DFT results

With DFT-PBEsol, we obtain for ScHfB4 (Pmma, No. 51) a square-wire resistivity ρ (w = 8 nm, T = 300 K) of 19.2 μΩ cm.
Calculations on NaCa2Ga2N2F (I4/mmm, No. 139) with DFT-PBEsol yield a square-wire resistivity ρ (w = 8 nm, T = 300 K) of 21.7 μΩ cm.
With DFT-PBEsol, we obtain for Ti2B2C (R-3m, No. 166) a square-wire resistivity ρ (w = 8 nm, T = 300 K) of 37.1 μΩ cm.
Calculations on L10 PdCd with DFT-PBEsol yield a square-wire resistivity ρ (w = 8 nm, T = 300 K) of 13.1 μΩ cm.